Q: What does RPBE ΔSCF on r2SCAN+rVV10 geometries give for an S atom (bonded to H and C, and to 2 W of the surface) of intact adsorbed BuSH on adsorbate-free W (110) facet (coverage 0.88 × 10¹⁴ cm⁻²) (remark: its lab check passed, but had no case like this; at best metastable, as a reacted form is lower)?
A: The S 2p3/2 binding energy (referenced to the Fermi level, calibrated to one measured line) is 164.06 eV.